Calculated properties

## NbRh (space group Pmma)
HSE12s+SOC results
calculated E$_{g}$: 0.0 eV
expt.: band gap = 0 eV (B19, a metal, no gap)

## nickel dicyanamide (space group P4$_{2}$/mnm), $\mathrm{Ga_{C}}$ defect, on 1 of 16 sublattice sites
DFT-PBEsol results
calculated widest gap in the density of states around E$_{F}$: 0.687 eV
calculated occupied-unoccupied gap: 0.687 eV

## Ti$_{3}$TaW$_{4}$(100) surface (space group Cmm2), film thickness 7.9 Å
DFT-r2SCAN results
workfunction: 3.8 eV

## Hf$_{3}$Zr$_{2}$TaN$_{6}$ (space group P3m1), $\mathrm{P_{N}}$ defect (site 1 of 6), 16.7% P substitution
HSE12 results
DOS within ~0.4 eV of E$_{F}$: 0.210 states/eV per atom

## TiCoGe (space group Cmc2$_{1}$)
optB88-vdW results
DOS within ~0.4 eV of E$_{F}$: 0.854 states/eV per atom

## Sr$_{2}$MoW$_{3}$S$_{12}$ (space group C2)
DFT-PBEsol results
volume: 23 A^3/atom

## Ir$_{2}$In$_{3}$ (space group P-3m1)
WC results
calculated E$_{g}$: 0.0 eV

## Zr$_{2}$InN (space group Cmcm)
r2SCAN+SOC results
remark: doubtful: it includes the strain energy of another functional's geometry
E$_{form}$: -1.2 eV/atom

## Y$_{2}$Sc$_{3}$InN$_{6}$ (space group C2), $\mathrm{As_{N}}$ defect (site 1 of 3), on 1 of 18 sublattice sites
r2SCAN+D3(BJ) results
ΔE$_{sub}$: 3.8 eV

## Nb3Te (space group Pm-3n), Li substituting for Nb, 1 in 24
DFT-r2SCAN results
DOS within ~0.4 eV of E$_{F}$: 0.528 states/eV per atom

## ZrSnS$_{2}$Te$_{2}$ (space group P-3m1), $\mathrm{H_{i}}^{0}$ defect, 24 atoms per supercell, pure elements as reference
DFT (LDA) results
remark: doubtful: it includes the strain energy of another functional's geometry
defect formation energy: 0.3 eV

## BeTlSbCl$_{6}$ (space group P3), two-dimensional structure, 2-layer-thick film
r2SCAN+rVV10 results
average nearest-neighbor distance ⟨d$_{NN}$⟩: 2.257 angstrom
z$_{max}$ − z$_{min}$ of the atomic positions: 11.29 angstrom
mean interlayer spacing ⟨d⟩: 6.743 angstrom

## W2RuB2 (space group P4/mbm), neutral Ru-on-W antisite, 30-atom cell, from the pure elements
PET-OMat-S (machine-learned potential) results
defect formation energy: 0.2 eV

## PtNi$_{3}$Si$_{4}$ (space group P2$_{1}$/m), $\mathrm{Zn_{Si}}$ defect (next to 6 Ni and 2 Si), on 1 of 16 sublattice sites
DFT-r2SCAN results
DOS within ~0.4 eV of E$_{F}$: 0.252 states/eV per atom

## CdZn$_{5}$SeTe$_{5}$ (space group Cm)
revPBE0 results
calculated widest gap in the density of states around E$_{F}$: 2.577 eV
calculated occupied-unoccupied gap: 2.577 eV

## MgSnO2 (space group Ama2)
DFT-PBEsol results
E$_{form}$: -1.8 eV/atom

## Ba$_{2}$PbSrO$_{4}$ (space group Cmmm)
MACE-MPA-0 (machine-learned potential) results
Debye temperature from elastic constants: 296.5 K

## orthorhombic barium orthosilicate (space group Pnma)
AM05 results
remark: doubtful: it includes the strain energy of another functional's geometry
E$_{form}$: -3.1 eV/atom
expt.: formation enthalpy = -2287.8 kJ/mol (298 K)

## Nb$_{2}$MnFe$_{2}$Al (space group Cmcm)
rev-vdW-DF2 results
remark: doubtful: it includes the strain energy of another functional's geometry
mixing enthalpy with respect to P63/mmc Nb$_{2}$Mn$_{3}$Al and P63/mmc Nb$_{2}$Fe$_{3}$Al: -13.49 meV atom⁻¹

## MoPd$_{2}$Si$_{3}$ (space group Pmc2$_{1}$)
PET-OMAD-S (machine-learned potential) results
lowest q = 0 optical phonon frequency ν$_{opt}$ (minus sign if imaginary): 103.9 cm-1

## Be$_{2}$ZnSe$_{3}$(010) surface (space group Cc), film thickness 11.3 Å
DFT-PBEsol results
ionization potential: 5.8 eV

## SrLaIn (space group P6$_{3}$/mmc), $\mathrm{In_{Sr}}^{0}$ defect, 36-atom simulation cell
DFT-r2SCAN results
calculated occupied-unoccupied gap: 0.000 eV

## Zr$_{6}$GeSb$_{2}$(10-10) surface (space group P-62m), film thickness 19.5 Å
DFT-r2SCAN results
DOS within ~0.2 eV of E$_{F}$: 0.622 states/eV per atom

## Pt5Al3 (space group Pbam)
DFT-HSE06 results
DOS within ~0.4 eV of E$_{F}$: 0.232 states/eV per atom